When tetragonal VPd5Cu4(110) (space group P4/mmm, #123) (8.5 Å thick) is calculated with EV93, the calculated VBM–CBM gap is 0.00 eV.
When SrCaMg4Al4N8 (space group P1) is calculated with DD-RSH-CAM, the calculated VBM–CBM gap is 4.04 eV.